DFT results

With r2SCAN, we obtain for ZrTaN3 (R-3, rhombohedral) a volume of 12.2 Å³ per atom.
With r2SCAN, we obtain for Ta2MoSi6 (C222) a net magnetic moment of 0.00 μB per atom.
With HSE06, we obtain for InAl2Sb3 (P-4m2) a calculated least direct gap of 1.47 eV and a calculated band gap with spin-orbit coupling of 1.24 eV.
With r2SCAN+rVV10, we obtain for TiTa2 (P-3m1, trigonal) a shear modulus of 53 GPa and a Young's modulus of 145 GPa.
With perturbation theory (r2SCAN), we obtain for NaAg3NiPdO6 (R3c, rhombohedral) (temperature: 600, bands: hse06, carriers: electrons, doping: 19) an electronic permittivity, as AMSET was given it of 12.2.
Calculations on 1T-ZrTe2 (P-3m1) with r2SCAN yield a root-mean-square Fermi velocity of 3.63 10⁵ m/s, a plasma frequency along a of 1.49 eV, a plasma frequency along b of 1.49 eV and a plasma frequency along c of 0.50 eV.
With r2SCAN, we obtain for the (001) surface of Hf2Nb9Tc (Pmm2) a surface energy of 2.20 J/m².
With r2SCAN+rVV10, we obtain for MgSnN2 (Pmc2_1, orthorhombic) a lattice thermal conductivity in its best direction at 300 K by the Boltzmann equation in r2SCAN of 87.32 W/(m K) and a rise in the lattice thermal conductivity in r2SCAN with dispersion forces at 300 K with one isotope of each element of 15.5 %.